Computed values

* Na2CuAsS4 [I-42m]: LDA (remark: doubtful: the cell is unstable against strain in DFT) elastic constant C11 55.60 GPa, elastic constant C12 48.26 GPa, elastic constant C13 33.90 GPa, elastic constant C33 81.58 GPa, elastic constant C44 -11.28 GPa